Calculated properties

Calculations on MgNb2Se6 (space group P42/mnm) with SevenNet-0 (machine-learned potential) yield an enthalpy of formation of -0.7 eV atom⁻¹.
With DFT (PBE), we obtain for TaCo2Al (space group P4/mmm) a calculated density of 10.49 g/cm^3, an average nearest-neighbor distance of 2.527 Å, a cell parameter a of 2.808 Å, a lattice parameter c of 6.541 Å and a mean bond length between the Ta site and its 12 nearest neighbours of 2.716 Å.
With AM05, we obtain for Cs2AuInBr6 (space group I4/mmm) (on the lattice of Cs2AgInBr6) a calculated bandgap of 0.4 eV.
With DFT (PBEsol), we obtain for ScInN2 (space group Pm) an electron band mass of 0.36 m_0.